Within harmonic transition-state theory on RPBE//rev-vdW-DF2, CH2CH* → C2H2* + H*, Al/Cu-terminated θ-CuAl2(101) is found to have a log₁₀ of the forward rate constant k_f (s⁻¹) at 200 °C of 1.0, a log₁₀ of the forward rate constant k_f (s⁻¹) at 300 °C of 3.0, a log₁₀ of the forward rate constant k_f (s⁻¹) at 400 °C of 4.5 and a 300 °C reverse rate constant per site at unit coverages, log10(k/s⁻¹) of 4.7.
Dissolved Pd in TiC (Fm-3m) (rich limits set by the pure elements or spontaneous vacancies, ignoring other compounds) was studied in optB86b-vdW on r2SCAN geometries (remark: not checked against measurements), where its activation energy for interstitial diffusion at equilibrium under Ti-rich conditions, referenced to the most stable site equals 5.86 eV and its activation energy for interstitial diffusion at equilibrium under C-rich conditions, referenced to the most stable site equals 6.40 eV.
A surface Hf atom (bonded to 6 O, and to N of the adsorbate; 1.0 Å below the adsorbate-free surface's top heavy atom) beside reacted HfCp(NMe2)3 (turned into C11H24HfN3 (with H from the slab, on Hf and O)) on hydroxylated m-HfO2(001) slab with 7.6 bridge-bonded OH per nm² of surface (coverage 0.95 per nm²) was studied in PBEsol ΔSCF on r2SCAN+rVV10 geometries (remark: its lab check passed, but had no case like this; other products may be lower; less sure for a transition metal in a compound), where its Hf 4f7/2 binding energy shift relative to the substrate peak equals 0.17 eV.
Within r2SCAN+rVV10, the reaction GeH3SiH3(g) → GeH3* + SiH3* (dissociative adsorption) at the two atoms of one dimer (bare Si and bare Si) on silicon (001)-2x1 passivated with chlorine except at the sites involved (2.36 nm² cell) (remark: its k-points omit Γ, so the gap may be too wide) is found to have a slab HOMO energy vs. vacuum before reaction of -6.07 eV and a vacuum-aligned lowest empty level of the slab before the surface reaction of -4.90 eV.
Within harmonic transition-state theory on RPBE//rev-vdW-DF2, the reaction Ir(Me-amd)(CO)2* → Ir(CO)2* + Me-amd* on Ir(111) precovered with 5.6 CO per nm² (1.61 nm² cell, Me-amd: N,N'-dimethylacetamidinate) (remark: a lower path may have been missed; DFT didn't follow the whole path; may be too fast, as any rise to the separated fragments isn't counted) is found to have a log10(s_r) at 300 °C, with s_r the reactive sticking coefficient without blocking by the layer of -24.8.
Within LC-ωPBE-D3(BJ)/SMD//B3LYP-D4, the aqueous oxidation of the Si-Si bond of Si(OSiH3)(SiH3)(OH)-SiH3 (a cluster model of silicon with oxygen) by peracetic acid (3 further explicit waters, etchant at 1 mol/L, an alternative to the lowest path found, multistep oxidation) (remark: this method missed its lab check) is found to have a Δ‡G at 25 °C (greatest increase from the reactants or any preceding local minimum) of 96.8 kJ mol⁻¹.
A free-standing 0.45 nm diameter [111] nanowire of OsAl (Pm-3m) (6 atoms per repeat, as Al3Os3) was studied in PBEsol + non-self-consistent spin-orbit coupling on rescaled r2SCAN geometries, where its density of states at the Fermi level equals 0.806 states/(eV atom).
Within LAK with a full core hole on r2SCAN geometries, an O atom (neighbours Zn at 1.88 Å (which has 4 O), Zn at 1.91 Å (3 O), Zn at 1.93 Å (4 O)) in amorphous oxide of Ga and Zn in the atomic ratio 1:2 (defect-free, quenched sample 4, 1 eV broadening, energy scale calibrated to ZnO's measured peak) (remark: not checked against measurements; a learned potential made the glass) is found to have a cross section at the 1st of 4 maxima in the O K-edge NEXAFS spectrum of 1.09 Mb, an O K-edge absorption cross section at the 2nd of 4 peaks of 0.42 Mb, a σ_peak (O K-edge XAS, peak 3 of 4) of 0.45 Mb and a cross section at the 4th of 4 maxima in the O K-edge XANES of 0.42 Mb.
interstitial oxygen close to the interface of m-HfO2(001) with amorphous SiO2 (5.1 Å into the monoclinic HfO2 from interface 2, bonded to 3 Hf + 1 O at charge +2, bonded to 3 Hf at charge -2) was studied in TASK (remark: one site in one model; the defect moves or rebonds away from this site; the same calculation in HSE06 missed its lab check), where its effective correlation energy U_eff at charge state 0 equals 0.92 eV and its effective correlation energy U_eff at charge state -1 equals -0.39 eV.
Within optB88-vdW on rev-vdW-DF2 geometries, an ordered monolayer of the phosphonic acid C2H7O3P (R-PO(OH)2 → RPO3H* + ½ H2, R = ethyl) on bare Al(111) (4.15 molecules per nm², 2 per cell) (remark: not checked against measurements; a thicker slab binds a little more weakly) is found to have a reaction energy per molecule relative to the uncoated surface and gas-phase molecules (negative = favorable) of -2.86 eV.
Within HSE06-D3(BJ)//r2SCAN+rVV10 with a CCSD(T) cluster correction, the reaction O-MoCl4* + H2O2 → O-MoCl3(OOH)* + HCl (co-reactant's ligand exchange; following O-H* + MoCl5 → O-MoCl4* + HCl; the grafted Mo is bonded to one O of the surface) on α-cristobalite SiO2(101) with 4.9 single silanols per nm² (1.63 nm² cell) (remark: r2SCAN+rVV10 missed its lab check on barriers; a lower path may exist; the saddle may be that of another motion) is found to have an activation barrier relative to the adsorbed state of 0.98 eV and an E_TS − E(separated reactants) of -0.04 eV.
Within r2SCAN+rVV10//rev-vdW-DF2, Ti(CH3)Cl3 adsorbed on Si-terminated C54-TiSi2(111) precovered with 3.7 N(CH3)2 per nm² (1.36 nm² cell) (remark: the same calculation in rev-vdW-DF2 missed its lab check on clean surfaces) is found to have a ΔE_ads (negative for stable adsorption) of -0.59 eV.
Within r2SCAN+rVV10, zinc blende BeO with Zn on 50% of the cation sites (stress-free, one quasi-random Be24Zn24O48 cell) is found to have an effective coordination of Be atoms of 3.9, a mean Be bond length of 1.677 angstrom, an effective coordination of Zn atoms of 4.0, a mean Zn bond length of 1.942 angstrom, an effective coordination of O atoms of 3.3 and a mean O bond length of 1.752 angstrom.
the aqueous cleavage of the Si-B bond of SiF3-BH3⁻ (a cluster model of boron-doped silicon) by F⁻ (3 further explicit waters, etchant at 1 mol/L, associative path) was studied in LC-ωPBE-D3(BJ)/SMD//B3LYP-D4 (remark: this method missed its lab check; the change with temperature is unreliable; continuum solvation is poor at so high a charge), where its log10 of the reaction rate per bond in 1/s from the Eyring equation at 80 °C with 1 M etchant equals -9.1.
Within HSE06 on r2SCAN geometries, an In atom (bonded to 5 O; 3.22 Å from the defect) at two interstitial H from a split H2 (charge 0; as one H on metal and a hydroxyl; the metals nearest to either H are Zn at 1.6 Å, Zn at 2.4 Å, In at 2.5 Å, Zn at 2.6 Å and In at 2.7 Å) in amorphous oxide of In and Zn in the atomic ratio 2:1 (remark: such values missed their lab check, which had only other elements; a learned potential made the glass) is found to have a ¹¹⁵In NQCC (C_Q) of 217 MHz.
Within HSE06 on r2SCAN geometries, an O atom (neighbours Ga at 1.81 Å (which has 4 O), Zn at 1.89 Å (4 O), Zn at 1.95 Å (4 O); 2.65 Å from the defect) at interstitial H (charge -1; as H on metal; nearest metals Zn at 1.6 Å, Zn at 1.7 Å, Ga at 2.8 Å, Ga at 3.3 Å and Zn at 3.4 Å) in amorphous oxide of Ga and Zn in the atomic ratio 1:1 (remark: such values missed their lab check; a learned potential made the glass; usually not the lowest form at this charge; includes a lasting rearrangement of the glass) is found to have a ¹⁷O NMR quadrupolar coupling parameter C_Q of 4.94 MHz and an EFG asymmetry parameter η of 0.39.
the reaction TaCp2* + H* → Ta(Cp)* + CpH* on Si-terminated TaSi2(10-12) was studied in harmonic transition-state theory on r2SCAN+rVV10//rev-vdW-DF2 (remark: the same calculation in rev-vdW-DF2 missed its lab check on barriers; the saddle is only one stage's, and another may be higher; the barrier may be far too high, as the path may not begin at the reactant's lowest pose; DFT didn't follow the whole path), where its log10(k_f/s⁻¹) at 200 °C, per site at unit coverages equals 0.6, its log10(k_f/s⁻¹) at 300 °C, per site at unit coverages equals 2.8, its log10(k_f/s⁻¹) at 400 °C, per site at unit coverages equals 4.3 and its 300 °C reverse rate constant per site at unit coverages, log10(k/s⁻¹) equals -7.5.
The reaction Zn-O + HBr → Zn-Br + H-O of one molecule with one Zn-O bond in amorphous InGaZnO4 network (at one 1.92 Å bond picked for a low transition state, with the attacked Zn bonded to 4 O, and the leaving O to 2 Ga and 1 Zn at angles of 122° and 123° to the bond) was studied in r2SCAN+rVV10 (remark: this method missed its lab check on reaction energies; a learned potential made the glass; other bonds change too; the search is unsure in glasses with a metal; the molecule falls apart with no barrier; the attacked bond doesn't fully break; includes a lasting rearrangement of the glass), where its energy of the product minus that of the free molecule plus the empty glass equals -0.39 eV.
subsurface interstitial F under the Mo(100) surface (1.3 F atoms/nm², most stable site up to 2.15 Å deep) was studied in rev-vdW-DF2, where its h_F above the clean-surface top atomic plane equals -2.59 angstrom, its nearest F–Mo separation equals 2.11 angstrom and its Bader effective charge of F equals -0.82 e.
Within r2SCAN+rVV10//rev-vdW-DF2, SiHCl3* → SiHCl2* + Cl* on Ni-precovered Ni/Si-terminated NiSi(111) (7.8 Ni/nm²) (1.16 nm² cell) (remark: the same calculation in rev-vdW-DF2 missed its lab check on clean surfaces' barriers; the clean surface was searched harder than the layer; only an estimate, as no saddle converged; it binds differently on the clean surface) is found to have a transition-state energy relative to that on the clean surface, both referenced to the gas phase of -2.04 eV.
an m-ZrO2 (001) slab in vacuum (P21/c, 6 cation layers) (2×1 cell, bare, doped with 1 Be for Zr and 1 O vacancy per 54 Å² cell, dopants in the second cation layer) was studied in r2SCAN on r2SCAN+rVV10 geometries (remark: the same calculation in r2SCAN+rVV10 missed its lab check; the doped film is only metastable with the dopants in the middle), where its energy change on moving Be from the film's middle to the site, negative if favorable equals -0.668 eV per Be.
Within HSE06 ΔSCF on r2SCAN+rVV10 geometries, a C atom (bonded to 3 H and N; C-N 1.45 Å) of intact adsorbed Ti(NMe2)4 on clean m-ZrO2(-111) (coverage 0.75 per nm²) (remark: not checked against measurements) is found to have a ΔBE(C 1s) referenced to C with 3 H neighbors and one N neighbor in gaseous Ti(NMe2)4, 8-atom average of -0.15 eV.
N on O's site in amorphous Ga-Zn oxide (Ga:Zn = 2:1) (at an O site originally bonded to Ga at 1.94 Å, Zn at 1.97 Å, Zn at 1.98 Å, Ga at 2.13 Å, Fermi level at the conduction band minimum, against ½N2 and ½O2) was studied in HSE06 (relaxed in HSE06) (remark: a learned potential made the glass; not checked against measurements, and a related check on crystals missed; one site in one model; includes a lasting rearrangement of the glass), where its defect formation energy, q = +1 equals 6.11 eV.
P on Si's site in ZrSiO4 (I41/amd) (net spin 1 μB at charge 0 and 0 μB at charge -1, in a metastable form at charge 0) was studied in DFT-r2SCAN (remark: one charge is never the lowest (negative U); it has rearranged away from the named sites; this method missed its lab check), where its acceptor ionization energy (0/−) equals 3.90 eV and its E_c − ε(0/−) equals 1.34 eV.
layered hexagonal phase of AlN containing magnesium at 16.7% and hafnium at 16.7% of the cation sites, constrained to stay flat (clamped to the wurtzite phase's (0001) plane at -1% biaxial strain, one quasi-random Al32Mg8Hf8N48 cell) was studied in DFT-PBEsol (remark: not checked against measurements), where its unit-cell parameter a equals 3.211 angstrom and its c-axis length equals 4.551 angstrom.
Within HSE06-D3(BJ)//r2SCAN+rVV10, the etch step PF3(g) → F (on 1 Si) + PF2 (on 1 C) (PF3 breaking its P-F bond) on clean (11-20) surface of 4H-SiC (1.07 nm² cell) (remark: not checked against measurements) is found to have a ΔE_ads before reaction (negative if bound) of -0.90 eV and a ΔE_rxn (separated reactants → product) of -2.67 eV.
Within optB88-vdW//rev-vdW-DF2, H2 on the Al/Co-terminated (110) surface of CoAl at an initial I coverage of 3.3 atoms nm⁻² (0.91 nm² cell) (remark: the same calculation in rev-vdW-DF2 missed its lab check on clean surfaces; an adsorbed state may be short-lived; only a state on top of the layer, and a chemisorbed one may have been missed; it may split as it lands) is found to have a ΔE_ads (negative for stable adsorption) of -0.08 eV.
Within rev-vdW-DF2, the band of the bend of CH bonded to two C (the 5th highest in wavenumber of 9 such; 2 modes per cell) at the reacting site after the step N-H* + SiPh(OMe)3 → N-SiPh(OMe)2* + MeOH on β-Si3N4(0001) with 6.0 NH2 and 6.0 NH per nm² (1.5 nm² cell) (remark: such values missed their lab check in r2SCAN+rVV10; the product may have lower forms) is found to have an intensity-weighted ⟨ν̃_harm⟩ of 964 1/cm.
Within r2SCAN+rVV10//rev-vdW-DF2, AlFI* → AlF* + I* on the Al-terminated NiAl(100) surface (remark: the same calculation in rev-vdW-DF2 missed its lab check; the saddle is mainly another motion than the bond's breaking) is found to have an intrinsic activation energy of the surface step, from the adsorbed reactant of 0.03 eV.
Within transition-state theory with Eckart tunneling on ωB97M-V//ωB97X-D3(BJ), Ta(N(CH3)2)5 + H → Ta(CH3NCH2)(N(CH3)2)4 + H2 (gas-phase abstraction) (remark: not checked against measurements) is found to have a high-pressure-limit log₁₀(reaction efficiency per collision) at 100 °C of -3.5, a high-pressure-limit log₁₀(reaction efficiency per collision) at 200 °C of -3.2, a high-pressure-limit log₁₀(reaction efficiency per collision) at 300 °C of -3.0 and a high-pressure-limit log₁₀(reaction efficiency per collision) at 400 °C of -2.8.
Within HSE06 on r2SCAN geometries, a Ga atom (bonded to 5 O; 2.63 Å from the defect) at an O vacancy holding one H (charge +1; as H on metal; the missing O was bonded to 2 In and 2 Ga; nearest metals Ga at 1.6 Å, In at 2.2 Å, In at 2.3 Å, Ga at 2.6 Å and Ga at 3.6 Å) in amorphous oxide of In and Ga in the atomic ratio 1:1 (remark: such values missed their lab check; a learned potential made the glass) is found to have a gallium-71 quadrupolar coupling C_Q of 23.7 MHz.
The band of the symmetric C-H stretch of CH3 bonded to Si (one mode per cell) at the reacting site after the step SiHMe3 → SiMe3* + H* on bare Ru(0001) (1.0 nm² cell) was studied in r2SCAN+rVV10 (remark: such values missed their lab check in r2SCAN+rVV10; the product may have lower forms), where its harmonic frequency equals 2995 1/cm, its ν_anh (Morse estimate) equals 2867 1/cm and its harmonic wavenumber after deuteration (H → D) equals 2150 1/cm.